First-principles data

Formula & Symmetry & Theory & Result \\
\hline
LuAg(CO3)2 & C2/c & r²SCAN & electrons per atom (filled shells, C 2p) 1.4; band centre from the valence band top (filled shells, C 2p) -6.74 eV; electrons per atom (filled shells, O 2p) 4.7; band centre from the valence band top (filled shells, O 2p) -3.93 eV \\
C$_{14}$H$_{10}$BrNO$_2$ & P$\bar{1}$ & r2SCAN+rVV10 & electrons per atom (filled shells, C 2p) 2.7; band centre from the valence band top (filled shells, C 2p) -4.93 eV; electrons per atom (filled shells, H 1s) 0.7; band centre from the valence band top (filled shells, H 1s) -5.69 eV; electrons per atom (filled shells, O 2p) 4.4; band centre from the valence band top (filled shells, O 2p) -4.55 eV \\
NbVW & Imma & r²SCAN & colour CIELAB (L*) 83; colour CIELAB (a*) 0.00; colour CIELAB (b*) 0.00; colour CIELAB (C*) 0.00 \\
LiO$_6$PPu & P$\bar{1}$ & r²SCAN & electron mass (at 5° from b) 7.5 m_e; electron mass (at 12° from [101]) 40 m_e \\
ClLuO$_3$Ti & C2/m & r²SCAN & hole mass (at 4° from [10−1]) 1.4 m_e; hole mass (along b) 3.5 m_e; hole mass (at 2° from [101]) 3.7 m_e \\
sinnerite (As$_4$Cu$_6$S$_9$) & - & r²SCAN & elastic constant (C45) 9.7 GPa; elastic constant (C46) -0.6 GPa; elastic constant (C56) -0.4 GPa \\
AlCr$_3$Hf$_2$ & R$\bar{3}$m & r²SCAN & calculated band gap with spin-orbit coupling 0.00 eV \\
Rh3PdSn2 & Cmmm & r²SCAN & states at the Fermi level 0.58 per eV per atom \\